Simulation summary

Formula  Space group  Theory  Electron mass (at 2° from the normal to the bc plane) [m_e]  Electron mass (along b) [m_e]  Electron mass (at 2° from c) [m_e]
Na4Ca2SnP4  Cc  r2SCAN+rVV10  0.29  0.30  0.46